First-principles data

At the rMS-RPBEl level, hexagonal Cr₄AuGeC₂ (P-6m2) shows an average volume per atom of 11.3 Å³/atom.

At the HISS level, Au3Pd7 (C2/m) shows an average volume per atom of 15.7 Å³/atom.

According to SevenNet-0+D3(BJ) (machine-learned potential), rhombohedral ScSiSe₃ (R-3) has an average volume per atom of 24.0 Å³/atom.

According to HSEsol+SOC, tetragonal La₃RhS₂ (I4/mmm) has an average volume per atom of 25.1 Å³/atom.

At the r²SCAN+rVV10 level, C2H8MgN2O4Se2 (P21/c) (at 8 GPa) shows an average volume per atom of 9.5 Å³/atom.

At the DFT-r2SCAN level, cristobalite-like GeSe₂ (I-42d) shows an average volume per atom of 28.2 Å³/atom.

According to PET-OMat-S (machine-learned potential), trigonal MgCd₃SeTe₃ (P3m1) has an average volume per atom of 34.2 Å³/atom.

According to DFT (LDA), cubic Co₂AlSi (Fm-3m) (FM state) has an average volume per atom of 10.5 Å³/atom.

At the PET-MAD-S 1.6 (machine-learned potential) level, monoclinic Mg₂Ge₂BiSb₃ (C2) shows an average volume per atom of 32.1 Å³/atom.

At the PET-MAD-S 1.6 (machine-learned potential) level, monoclinic HfTi₃Se₈ (C2/m) ((001)-plane biaxial strain: -0.75%) shows an average volume per atom of 22.6 Å³/atom.

According to DFT-r2SCAN, orthorhombic HfZr₂Pd₄Ge₂Si₂ (Immm) has an average volume per atom of 16.5 Å³/atom.

According to DFT-PBEsol, triclinic Cd₈Mg₂SeSTe₈ (P1) (under an applied pressure of 1.5 GPa) has an average volume per atom of 31.0 Å³/atom.